DFT results

| formula | space group | case | functional | remark | result |
|---|---|---|---|---|---|
| gas-phase dissociative electron attachment e⁻ + SeCl(NMe2) → SeCl + NMe2⁻ | - | - | r2SCAN-D4//ωB97X-D3(BJ) | not checked against measurements | Eth (thermochemical, 0 K) 1.78 eV |
| amorphous In-Ga-Zn-O (In:Ga:Zn = 2:1:2) | - | O atom (neighbours Ga at 1.83 Å (which has 4 O), Ga at 1.86 Å (5 O), Zn at 2.11 Å (5 O); 3.39 Å from the defect) at an O vacancy (charge 0; the missing O was bonded to 2 In and 2 Zn; nearest metals In at 2.0 Å, In at 2.2 Å, Zn at 2.6 Å, Zn at 3.1 Å and In at 3.7 Å), convolved with a 1 eV broadening function, energies calibrated on the observed peak of ZnO | LAK with a full core hole on r2SCAN geometries | not checked against measurements; a learned potential made the glass; it may ionize in a larger cell | O K-edge XANES peak height (absolute cross section, peak 1 of 2) 1.07 Mb; O K-edge XAS peak cross-section (peak 2 of 2) 0.93 Mb |
| SiHCH3* fragmentation step giving CH3* + SiH* on an Cu(111) slab | - | - | harmonic transition-state theory on r2SCAN+rVV10//rev-vdW-DF2 | the same calculation in rev-vdW-DF2 missed its lab check on barriers | log10 of the forward rate constant in s⁻¹ at 200 °C -0.3; log10 of the forward rate constant in s⁻¹ at 300 °C 2.0; log10 of the forward rate constant in s⁻¹ at 400 °C 3.6; log10 of the site-normalized backward rate constant in s⁻¹ at unit coverages, 300 °C 8.5 |
| Cl on O's site in amorphous InGaZnO4 of low density (4.75 g/cm³) | - | at an O site originally bonded to Ga at 1.88 Å, Zn at 2.01 Å, In at 2.26 Å, In at 2.45 Å | DD-PBE0 | a learned potential made the glass; not checked against measurements; one site in one model | incorporation energy of ½Cl2 into the O vacancy (initial charge 0, final charge +1, Fermi energy at the CBM, negative if exothermic) -1.61 eV; incorporation energy of ½Cl2 into the O vacancy (initial charge +2, final charge +1, Fermi energy at the CBM, negative if exothermic) -3.02 eV |
| amorphous In-Ga-Zn-O (In:Ga:Zn = 1:1:2) | - | O atom (bonded to 2 In and 2 Zn at 1.91 to 2.32 Å), defect-free quenched configuration #4 | r²SCAN | such values missed their lab check; a learned potential made the glass | ¹⁷O QCC (C_Q) -2.49 MHz; electric-field-gradient (EFG) asymmetry η 0.70 |
| wurtzite GaN | P6_3mc | point defect Pd_Ga, spin state with total moment 2 μB for defect charge -1 and 1 μB for defect charge -2 | r²SCAN | one charge would lose its carrier to a band; such energies were too low in their lab check | E_opt (vertical), electron photoionization to the conduction band from charge -2 0.45 eV; vertical emission energy for radiative capture of a hole by the defect in charge state -2 1.91 eV |
| dissociation of adsorbed SiF2I into adsorbed SiF2 and I on Ni/Si-terminated NiSi(010) (b < a < c setting) | - | - | rev-vdW-DF2 | this method missed its lab check | energy barrier for the surface reaction from the adsorbed initial state 0.20 eV |
| polar orthorhombic (Pca21) ZrO2 with Y on 6.25% of the cation sites and compensating vacancies on 1.56% of the O sites | - | biaxially strained (+2%) (111) film, single Zr30Y2O63 SQS, coherent polarization reversal through the tetragonal structure | PBEsol | not checked against measurements; the tetragonal structure is distorted | energy barrier for polarization reversal 21.1 meV per formula unit; reaction energy of polarization switching, E_final − E_initial, without dopant rearrangement 10.5 meV per formula unit; Ps = ΔP/2 along the c axis 42.9 μC/cm² |
| gas-phase reaction LaCp2Cl → LaCp2 + Cl | - | - | ωB97M-V//PBE0-D3(BJ) | not checked against measurements | DH_298 (bond dissociation enthalpy) 535.5 kJ mol⁻¹; G(products) − G(reactants) at 298 K and 1 bar 506 kJ mol⁻¹; G(products) − G(reactants) at 500 K and 1 bar 484 kJ mol⁻¹; G(products) − G(reactants) at 700 K and 1 bar 461 kJ mol⁻¹ |
| gas-phase reaction SiHMe3 + NH3 → SiHMe2(NH2) + CH4 | - | - | ωB97M(2)//PBE0-D3(BJ) | not checked against measurements; the barrier from the reactants' complex may be much higher | apparent enthalpy barrier of the single step at 298 K, relative to infinitely separated reactants 214.5 kJ mol⁻¹ |
| amorphous indium zinc oxide with an atomic In:Zn ratio of 1:1 | - | O atom (bonded to 3 In and 1 Zn; 3.54 Å from the defect) at interstitial H (charge -1; as a hydroxyl; nearest metals In at 2.6 Å, In at 2.6 Å, Zn at 2.7 Å, In at 2.7 Å and In at 2.9 Å) | LAK on r2SCAN geometries | such values missed their lab check; a learned potential made the glass; it may ionize in a larger cell; metals trap two of the electrons, and in HSE06 such forms are almost never as stable as charge +1 | ¹⁷O QCC (C_Q) 3.86 MHz |
| β-Si3N4(10-10) after N → 3 F substitution at 2.3 sites/nm² on the clean surface | - | 1.32 nm² supercell | r2SCAN+rVV10 | a rebuilt layer, which a real surface needn't reach | mean net atomic charge (Bader) of added F with 1 Si neighbours -0.86 e; d_F-Si (avg.), added F bound to 1 Si 1.573 Å |